DFT results

We ran PBEsol on Sr3CaSiGeO8 [C2] and found that its shear modulus (Hill average) is 31.90 GPa, its Young's modulus (Hill average) is 85.44 GPa, its highest zone-centre vibration of the computed cell is 866.9 cm⁻¹, its energy of mixing from Sr4SiGeO8 and Ca4SiGeO8 in the F222 structure is 8.429 meV/atom, its Poisson's ratio (Hill average) is 0.339 and its longitudinal speed of sound in a polycrystal is 5.559 km/s. When W4PdSi5 [P4/mmm] is calculated with PET-MAD-S 1.6 (machine-learned potential), the shear modulus (Hill average) is 65.58 GPa, the Young's modulus (Hill average) is 178.8 GPa, the elastic constant C11 is 273.2 GPa, the elastic constant C12 is 159.1 GPa, the elastic constant C13 is 209.2 GPa and the elastic constant C33 is 269.4 GPa. When MoNbTiZn [P4mm] is calculated with PET-OMat-S (machine-learned potential), the shear modulus (Hill average) is 51.21 GPa, the Young's modulus (Hill average) is 137.2 GPa, the elastic constant C11 is 247.3 GPa, the elastic constant C12 is 109.2 GPa, the elastic constant C13 is 102.8 GPa and the elastic constant C33 is 176.5 GPa. We ran LDA on AlBiGaIn2P3 [Cm] and found that its shear modulus (Hill average) is 33.54 GPa, its Young's modulus (Hill average) is 86.10 GPa, its Poisson's ratio (Hill average) is 0.283, its longitudinal speed of sound in a polycrystal is 4.586 km/s, its transverse speed of sound in a polycrystal is 2.521 km/s and its elastic Debye temperature is 287.2 K. When BaBiNa [P4/nmm] is calculated with PET-OMat-S (machine-learned potential), the shear modulus (Hill average) is 14.30 GPa, the Young's modulus (Hill average) is 35.38 GPa, the elastic constant C11 is 44.74 GPa, the elastic constant C12 is 11.04 GPa, the elastic constant C13 is 14.79 GPa and the elastic constant C33 is 32.44 GPa. We ran PET-MAD-S 1.6+D3(BJ) (machine-learned potential) on LuSc3N4 [P-43m] and found that its shear modulus (Hill average) is 43.69 GPa, its Young's modulus (Hill average) is 118.4 GPa, its elastic constant C11 is 165.3 GPa, its elastic constant C12 is 122.1 GPa, its elastic constant C44 is 69.79 GPa and its Poisson's ratio (Hill average) is 0.355. We ran MACE-MPA-0 (machine-learned potential) on Ag2AlInS2Se2 [P1] and found that its shear modulus (Hill average) is 15.46 GPa, its Young's modulus (Hill average) is 41.97 GPa, its Poisson's ratio (Hill average) is 0.358, its longitudinal speed of sound in a polycrystal is 3.832 km/s, its transverse speed of sound in a polycrystal is 1.804 km/s and its elastic Debye temperature is 205.8 K. We ran SevenNet-0 (machine-learned potential) on Ag2AsCuSe4 [I-4] and found that its shear modulus (Hill average) is 7.11 GPa, its Young's modulus (Hill average) is 20.30 GPa, its elastic constant C11 is 57.41 GPa, its elastic constant C12 is 47.19 GPa, its elastic constant C13 is 42.69 GPa and its elastic constant C33 is 46.60 GPa. We ran MACE-MPA-0 (machine-learned potential) on Ca2Hf3O8 [C2/m] and found that its shear modulus (Hill average) is 50.22 GPa, its Young's modulus (Hill average) is 132.0 GPa, its Poisson's ratio (Hill average) is 0.314, its longitudinal speed of sound in a polycrystal is 5.298 km/s, its transverse speed of sound in a polycrystal is 2.757 km/s and its elastic Debye temperature is 377.7 K. When TaZr3C2N2 [Cmmm] is calculated with PET-OMAD-S (machine-learned potential), the shear modulus (Hill average) is 145.1 GPa, the Young's modulus (Hill average) is 363.7 GPa, the Poisson's ratio (Hill average) is 0.253, the longitudinal speed of sound in a polycrystal is 7.012 km/s, the transverse speed of sound in a polycrystal is 4.030 km/s and the elastic Debye temperature is 585.8 K. We ran SevenNet-0 (machine-learned potential) on MoNb5 [Cmmm] and found that its shear modulus (Hill average) is 14.40 GPa, its Young's modulus (Hill average) is 42.14 GPa, its highest zone-centre vibration of the computed cell is 166.4 cm⁻¹, its Poisson's ratio (Hill average) is 0.464, its longitudinal speed of sound in a polycrystal is 4.937 km/s and its transverse speed of sound in a polycrystal is 1.288 km/s. When Mg3IrAu2 [P4/mmm] is calculated with PET-OMAD-S (machine-learned potential), the shear modulus (Hill average) is 41.22 GPa, the Young's modulus (Hill average) is 108.9 GPa, the elastic constant C11 is 142.5 GPa, the elastic constant C12 is 79.02 GPa, the elastic constant C13 is 90.58 GPa and the elastic constant C33 is 111.2 GPa. When AlBa3O [Pm-3m] is calculated with SevenNet-0 (machine-learned potential), the shear modulus (Hill average) is 14.15 GPa, the Young's modulus (Hill average) is 37.60 GPa, the elastic constant C11 is 55.64 GPa, the elastic constant C12 is 26.85 GPa, the elastic constant C44 is 14.00 GPa and the Poisson's ratio (Hill average) is 0.328. We ran PET-OMat-S (machine-learned potential) on CaPdNiP2 [I-4m2] and found that its shear modulus (Hill average) is 49.39 GPa, its Young's modulus (Hill average) is 129.3 GPa, its elastic constant C11 is 178.9 GPa, its elastic constant C12 is 61.01 GPa, its elastic constant C13 is 84.85 GPa and its elastic constant C33 is 200.7 GPa. When BaCoAsO6 [P312] is calculated with MACE-MPA-0+D3(BJ) (machine-learned potential), the shear modulus (Hill average) is 33.68 GPa, the Young's modulus (Hill average) is 89.62 GPa, the elastic constant C11 is 168.0 GPa, the elastic constant C12 is 82.70 GPa, the elastic constant C13 is 50.69 GPa and the elastic constant C33 is 114.8 GPa. We ran EAM (force field) on AgCu5 [P4/mmm] and found that its shear modulus (Hill average) is 48.01 GPa, its Young's modulus (Hill average) is 129.4 GPa, its elastic constant C11 is 236.7 GPa, its elastic constant C12 is 81.95 GPa, its elastic constant C13 is 124.4 GPa and its elastic constant C33 is 154.4 GPa. We ran PET-MAD-S 1.6+D3(BJ) (machine-learned potential) on ZrTeSe2S2 [P-1] and found that its shear modulus (Hill average) is 18.22 GPa, its Young's modulus (Hill average) is 45.37 GPa and its Poisson's ratio (Hill average) is 0.245. When N3TaV2 [P31m] is calculated with PET-OMAD-S (machine-learned potential), the shear modulus (Hill average) is 48.07 GPa, the Young's modulus (Hill average) is 134.7 GPa, the elastic constant C11 is 279.1 GPa, the elastic constant C12 is 187.1 GPa, the elastic constant C13 is 193.3 GPa and the elastic constant C33 is 337.3 GPa. We ran MACE-MPA-0 (machine-learned potential) on GeNi3Si2 [P4mm] and found that its shear modulus (Hill average) is 22.64 GPa, its Young's modulus (Hill average) is 64.27 GPa, its elastic constant C11 is 185.6 GPa, its elastic constant C12 is 69.69 GPa, its elastic constant C13 is 119.6 GPa and its elastic constant C33 is 255.5 GPa. When AgAu4Hf [C2/m] is calculated with SevenNet-0 (machine-learned potential), the shear modulus (Hill average) is 13.16 GPa, the Young's modulus (Hill average) is 38.08 GPa, the Poisson's ratio (Hill average) is 0.447, the longitudinal speed of sound in a polycrystal is 2.931 km/s, the transverse speed of sound in a polycrystal is 0.904 km/s and the elastic Debye temperature is 116.0 K. We ran PET-OMat-S (machine-learned potential) on Ca2Pd2CoNiP4 [C222] and found that its shear modulus (Hill average) is 54.39 GPa, its Young's modulus (Hill average) is 140.4 GPa, its highest zone-centre vibration of the computed cell is 384.9 cm⁻¹, its energy of mixing from CaPdNiP2 and CaPdCoP2 in the I-4m2 structure is -0.943 meV/atom, its Poisson's ratio (Hill average) is 0.291 and its longitudinal speed of sound in a polycrystal is 5.704 km/s. We ran PET-OMat-S (machine-learned potential) on LaScNiCu [Amm2] and found that its shear modulus (Hill average) is 19.63 GPa, its Young's modulus (Hill average) is 52.98 GPa, its Poisson's ratio (Hill average) is 0.349, its longitudinal speed of sound in a polycrystal is 3.703 km/s, its transverse speed of sound in a polycrystal is 1.782 km/s and its elastic Debye temperature is 217.7 K. When Ca2MgNP [P4/mmm] is calculated with PBEsol, the shear modulus (Hill average) is 62.24 GPa, the Young's modulus (Hill average) is 146.5 GPa, the elastic constant C11 is 167.9 GPa, the elastic constant C12 is 17.54 GPa, the elastic constant C13 is 33.35 GPa and the elastic constant C33 is 178.2 GPa. When ISSc [R-3m] is calculated with rev-vdW-DF2, the shear modulus (Hill average) is 9.83 GPa, the Young's modulus (Hill average) is 26.29 GPa, the elastic constant C11 is 52.38 GPa, the elastic constant C12 is 33.74 GPa and the elastic constant C13 is 14.34 GPa.